{"formula": "1T-ZrTe₂", "case": "Zr-site Mg (Mg_Zr), 1 out of 9", "xc": "LDA", "remark": "doubtful: it includes the strain energy of another functional's geometry", "substitution energy E_sub [eV]": 1.75}
{"formula": "rhombohedral BiAg₂NaBr₆", "sg": "R3", "case": "Na-site Zn (Zn_Na), 1 out of 4", "xc": "HSE06", "substitution energy E_sub [eV]": 3.18}